Within HSE06 on r2SCAN geometries, an Ti atom inserted into amorphous Al2O3 (midgap Fermi level) (remark: not checked against measurements; a learned potential made the glass) is found to have a stable charge state q of 3 e.

Within hybrid DFT (HSE06), a non-defective Hf-O bond near the HfO2-on-GaAs(110) interface (1.8 Å into the amorphous HfO2 from interface 1, the upper (110) face of GaAs against HfO2, total charge 0, reaction: Hf-O + H2 → Hf-H + H-O) (remark: one path at one site in one model; the reactants have a lower arrangement; not checked against measurements) is found to have an EIS − E(site⁰) − E(H2, gas) of 0.61 eV.

A Si atom (bonded to 1 H at 1.48 Å and 3 Si at 2.32 to 2.35 Å; bonded to the added H; 4.7 Å into the Si0.75Ge0.25 from the Si0.75Ge0.25/SiO2 interface at the channel's upper face) at N on Si's site with added H (charge 0; 3.2 Å into the Si0.75Ge0.25 from the Si0.75Ge0.25/SiO2 interface at the channel's upper face) in a stack of HfO2/SiO2 on Si0.75Ge0.25(001) pseudomorphically strained to Si was studied in PBEsol ΔSCF on HSE06 geometries (remark: atoms' shifts narrowly missed their lab check; one small model of the interface; the alloy is an ordered stand-in; the frozen core made Si's shifts 12% too large in test molecules), where its Si 2p BE shift vs. the same atom without the defect equals -0.33 eV, its initial-state Si 2p binding energy shift relative to the same atom in the defect-free structure equals -0.51 eV and its final-state (screening) contribution to the Si 2p binding energy shift relative to the same atom in the defect-free structure equals 0.18 eV.

Within LAK on r2SCAN geometries, a Ga atom (bonded to 5 O; 3.06 Å from the defect) at interstitial H (charge -1; as H on metal; nearest metals Ga at 1.6 Å, Zn at 1.8 Å, Ga at 3.1 Å, In at 3.2 Å and Ga at 3.3 Å) in In-Ga-Zn oxide (amorphous, 1:3:2 metal atomic ratio) (remark: such values missed their lab check; a learned potential made the glass; usually not the lowest form at this charge) is found to have a C_Q (e²qQ/h) of ⁷¹Ga of -30.1 MHz.

Co on La's site in hexagonal La2O3 (P-3m1) (charge +1, spin 5/2, about C3v symmetry, nucleus: O with 1 Co at 1.79 Å and 3 La at 2.62 to 2.70 Å, 1.79 Å from the atom with the most spin, mean of 3 alike) was studied in r2SCAN on HSE06 geometries (remark: in a test radical the isotropic part was over 25% off the all-electron value), where its Fermi contact hyperfine coupling a_iso of ¹⁷O equals -17.5 MHz and its ¹⁷O anisotropic hfi parameter (A∥ − a)/2 equals 2.01 MHz.

Within HSE06 ΔSCF on r2SCAN+rVV10 geometries, an N atom (in C12H30N4W; bonded to 2 C and W, and to Hf of the surface; N-C 1.47 Å, N-W 2.14 Å, N-surface Hf 2.43 Å) of reacted W(NtBu)2(NMe2)2 (turned into C12H31N4OW (with OH from the slab, on Hf and O)) on hydroxylated monoclinic HfO2(-111), with 2.3 terminal OH and 2.3 bridging OH per nm² (coverage 0.57 per nm²) (remark: its lab check passed, but had no case like this; other products may be lower) is found to have a N 1s BE (vs. E_vac of the adsorbate-free surface, one-point calibration to experiment) of 403.46 eV.

A surface O atom (bonded to Al, and to Si of the adsorbate; level with the adsorbate-free surface's top heavy atom) beside reacted SiH2Cl2 (split into ClH2Si (on O) and Cl (with no bond to the surface)) on (3OH + H2O)/AlN(0001) with one adsorbate on each top-layer Al (θ = 1.00 nm⁻²) was studied in r2SCAN on r2SCAN+rVV10 geometries (remark: the slab has an unscreened polarization field; the surface is metastable, as it has a lower form; other products may be lower), where its atoms-in-molecules (AIM) charge on O in the ground state equals -1.63 e and its Bader atomic charge q(O) in the core-hole final state, hole charge counted equals -0.92 e.

Within r2SCAN+rVV10, the reaction GeH3SiH3(g) → GeH3* + SiH3* (dissociative adsorption) at the two atoms of one dimer (bare Si and bare Si) on otherwise hydrogen-terminated Si(001)-2×1 surface (2.36 nm² supercell) is found to have a saddle-point distance R(Ge···Si) of the bond formed in the reaction of 2.66 Å, a Si–Si separation in the transition state (bond formed in the reaction) of 2.95 Å, a TS bond length of the scissile Ge-Si bond of 2.54 Å and a TS imaginary frequency (lower bound) of 237 1/cm.